crystal & case & method & remark & core-level Ta 4f7/2 binding-energy shift (relative to the substrate's own line) [eV] \\
\hline
TaN(100) (cubic, clean, distorted) & surface Ta atom (bonded to 5 N, and to C of the adsorbate; 0.7 Å below the adsorbate-free surface's top heavy atom) beside intact adsorbed SiMe3(NHSiMe3), coverage 0.65 per nm² & PBEsol ΔSCF on r²SCAN+rVV10 geometries & its lab check passed, but had no case like this; the thin slab distorts; the surface is metastable, as it has a lower form; the slab is probably too thin, so it may be 0.4 eV off; at best metastable, as a reacted form is lower & -0.13 \\